Simulation summary

compound & symmetry & functional & result \\
\hline
AgZnAsS4 & I-4 & SevenNet-l3i5 (machine-learned potential) & shear modulus (Hill average) 14.54 GPa; Young's modulus (Hill average) 37.14 GPa; elastic constant C11 42.74 GPa; elastic constant C12 21.54 GPa; elastic constant C13 21.28 GPa; elastic constant C33 37.19 GPa \\
Y2ZrInO & P4/mmm & MACE-MPA-0 (machine-learned potential) & shear modulus (Hill average) 47.97 GPa; Young's modulus (Hill average) 120.8 GPa; elastic constant C11 139.3 GPa; elastic constant C12 37.23 GPa; elastic constant C13 62.59 GPa; elastic constant C33 154.4 GPa \\
cubic La₅AgS₈ & F-43m & PET-MAD-S 1.6 (machine-learned potential) & shear modulus (Hill average) 11.70 GPa; Young's modulus (Hill average) 32.47 GPa; elastic constant C11 58.66 GPa; elastic constant C12 42.56 GPa; elastic constant C44 15.04 GPa; Poisson's ratio (Hill average) 0.387 \\
rhombohedral In₃B₃AlAs₇ & R3m & MACE-MPA-0 (machine-learned potential) & shear modulus (Hill average) 20.76 GPa; Young's modulus (Hill average) 56.33 GPa; elastic constant C11 93.97 GPa; elastic constant C12 47.94 GPa; elastic constant C13 47.05 GPa; elastic constant C33 120.5 GPa \\
triclinic ordered Cs₀.₇₅K₀.₂₅HO & P1 & DFT (PBEsol) & shear modulus (Hill average) 11.10 GPa; Young's modulus (Hill average) 28.81 GPa; highest zone-centre vibration of the computed cell 3330 cm⁻¹; energy of mixing from CsHO and KHO in the Cmc21 structure 13.78 meV/atom; Poisson's ratio (Hill average) 0.298; longitudinal speed of sound in a polycrystal 3.034 km/s \\
trigonal Cs₂NaTa₃O₉ & P-3m1 & MACE-MPA-0+D3(BJ) (machine-learned potential) & shear modulus (Hill average) 111.7 GPa; Young's modulus (Hill average) 277.3 GPa; elastic constant C11 328.3 GPa; elastic constant C12 101.5 GPa; elastic constant C13 110.3 GPa; elastic constant C33 308.3 GPa \\
rhombohedral W₄C₃ & R3m & PET-OMat-S (machine-learned potential) & shear modulus (Hill average) 115.6 GPa; Young's modulus (Hill average) 311.3 GPa; elastic constant C11 483.0 GPa; elastic constant C12 237.8 GPa; elastic constant C13 283.2 GPa; elastic constant C33 477.5 GPa \\
Sc3CoIn2 & P4/mmm & PET-OMat-S (machine-learned potential) & shear modulus (Hill average) 43.44 GPa; Young's modulus (Hill average) 110.2 GPa; elastic constant C11 129.3 GPa; elastic constant C12 48.86 GPa; elastic constant C13 61.93 GPa; elastic constant C33 110.7 GPa \\